Computed values

Crystal & System & Theory & Remark & Result \\
\hline
aqueous Si–N bond cleavage by HF and H3O⁺ at a Si(NH2)-NH corner site of the Si4(NH)6 cage model of silicon nitride (other corners H-terminated) & 3 additional explicit water molecules, 1 M preassociated etchant, alternative associative pathway, not the lowest path found & ωB97M-V/C-PCM//B3LYP-D4 & this method missed its lab check; ωB97M-V's Si-N barriers are far below those from measured etch rates & Gibbs energy barrier at 25 °C (largest rise from the reactants or any minimum reached first) 29.7 kJ/mol \\
the aqueous cleavage of the Si-Si bond of SiH2(OH)-Si(SiH3)(GeH3)2 (a cluster model of SiGe) by water & 3 further explicit waters, in pure water, an alternative to the lowest path found, associative path & ωB97M-V/SMD//B3LYP-D4 & this method missed its lab check & Gibbs energy barrier at 25 °C (largest rise from the reactants or any minimum reached first) 88.3 kJ/mol \\
aqueous-phase oxidation of GeH2(OH)-SnH3 (a cluster representing GeSn) at the Ge-Sn bond by the HO2⁻ ion & one-step oxidation pathway at c_etchant = 1 M, model with 3 additional explicit H₂O & ωB97M-V/C-PCM//B3LYP-D4 & this method missed its lab check & Gibbs energy barrier at 25 °C (largest rise from the reactants or any minimum reached first) 47.8 kJ/mol; log10 of the Eyring rate per bond in s⁻¹ (25 °C, 1 mol/L of etchant) 4.4 \\
the aqueous oxidation of the Si-Ge bond of Si(SiH3)2(OH)-GeH3 (a cluster model of SiGe) by peracetic acid & 3 further explicit waters, etchant at 1 mol/L, multistep oxidation & ωB97M-V/SMD//B3LYP-D4 & this method missed its lab check; ωB97M-V's barriers for Ge and SiGe are far above those from measured etch rates & Gibbs energy barrier at 25 °C (largest rise from the reactants or any minimum reached first) 88.1 kJ/mol; log10 of the Eyring rate per bond in s⁻¹ (25 °C, 1 mol/L of etchant) -2.6; log10 of the second-order Eyring rate constant per bond in L mol⁻¹ s⁻¹ (25 °C, dilute limit) -2.6 \\
Y-O bond breaking by H2O in the water-solvated Y(OH)2(H2O)-OY(OH)2(H2O) cluster model of Y2O3 & pure-water hydrolysis, 3 explicit water molecules added & PBE0-D3(BJ)/SMD//B3LYP-D4 & this method missed its lab check; rough, as its top isn't a saddle; the metal has fewer neighbors than in many solids, so may react far more easily than its film; the metal may hold too few waters; ωB97M-V's barriers on metals are below measured ones; forms with a further bridge, which can be much lower, were left out & Gibbs energy barrier at 25 °C (largest rise from the reactants or any minimum reached first) 26.9 kJ/mol; log10 of the Eyring rate per bond in s⁻¹ (25 °C, in pure water) 8.1 \\
aqueous cleavage of the B-O bond of [B(OH)F2-OSiH3]⁻ (a cluster model of borosilicate glass) by acid hydrolysis with H3O⁺ & 3 additional explicit water molecules, 1 M etchant, direct pathway without an adduct, not the lowest path found & r2SCAN-D4/SMD//B3LYP-D4 & this method missed its lab check & Gibbs energy barrier at 25 °C (largest rise from the reactants or any minimum reached first) 66.8 kJ/mol \\
aqueous cleavage of the Sn-O bond of Sn(OH)3-OZn(OH)(H2O)2 (a cluster model of an oxide of In, Ga, Zn or Sn, such as IGZO or ITO) by H3PO4 & 3 added explicit waters, c(etchant) = 1 mol/L, via initial addition of the new group to the metal & LC-ωPBE-D3(BJ)/SMD//B3LYP-D4 & this method missed its lab check; the metal has fewer neighbors than in many solids, so may react far more easily than its film; the metal may hold too few waters; ωB97M-V's barriers on metals are below measured ones; forms with a further bridge, which can be much lower, were left out & Gibbs energy barrier at 25 °C (largest rise from the reactants or any minimum reached first, even off the path) 57.9 kJ/mol; log10 of the Eyring rate per bond in s⁻¹ (25 °C, 1 mol/L of etchant) 2.6 \\
aqueous cleavage of the Si-Cl bond of Si(OSiH3)3-Cl (a cluster model of SiO2 with leftover Cl) by HF & 3 additional explicit H₂O, etchant at 1 mol L⁻¹, alternative pathway (associative) rather than the lowest found & ωB97M-V/SMD//B3LYP-D4 & this method missed its lab check & Gibbs energy barrier at 25 °C (largest rise from the reactants or any minimum reached first) 52.1 kJ/mol \\
the aqueous cleavage of the Si-N bond of Si(SiH3)(NH2)2-NHSiH3 (a cluster model of silicon-rich nitride) by HF2⁻ & 3 further explicit waters, etchant at 1 mol/L, an alternative to the lowest path found, associative path & ωB97M-V/SMD//B3LYP-D4 & this method missed its lab check; ωB97M-V's Si-N barriers are far below those from measured etch rates & Gibbs energy barrier at 25 °C (largest rise from the reactants or any minimum reached first) 84.7 kJ/mol \\
aqueous hydrolysis of the silicon model compound SiH2(SiH3)-SiH3 at the Si-Si bond & alternative direct route with no adduct rather than the lowest route found, in neat water with 3 additional explicit waters & ωB97M-V/SMD//B3LYP-D4 & this method missed its lab check & Gibbs energy barrier at 25 °C (largest rise from the reactants or any minimum reached first) 137.2 kJ/mol \\
wet-etch step in which HCl in water breaks the Ga-As bond of the GaAs cluster model Ga(OH)2(H2O)-AsH2 & 3 more waters included explicitly, 1 mol dm⁻³ etchant with its components already associated, proceeds directly with no adduct & PBE0-D3(BJ)/SMD//B3LYP-D4 & this method missed its lab check; a lower path may exist; the metal has fewer neighbors than in many solids, so may react far more easily than its film; the metal may hold too few waters; ωB97M-V's barriers on metals are below measured ones & Gibbs energy barrier at 25 °C (largest rise from the reactants or any minimum reached first, even off the path) 80.7 kJ/mol; log10 of the Eyring rate per bond in s⁻¹ (25 °C, 1 mol/L of preassociated etchant) -1.3 \\
aqueous oxidation of the Si-Si bond of Si(OSiH3)3-SiH3 (a cluster model of silicon under its native oxide) by peracetic acid & explicit solvation by 3 extra waters, 1 molar etchant, oxidation in more than one elementary step & LC-ωPBE-D3(BJ)/SMD//B3LYP-D4 & this method missed its lab check & Gibbs energy barrier at 25 °C (largest rise from the reactants or any minimum reached first) 100.3 kJ/mol; log10 of the Eyring rate per bond in s⁻¹ (25 °C, 1 mol/L of etchant) -4.8 \\